DFT results

We ran GGA-PBEsol on magnesium silicon arsenide (MgSiAs$_{2}$) (R$\bar{3}$m) and found that its DOS within ~0.4 eV of E$_{F}$ is 0.390 states/eV per atom.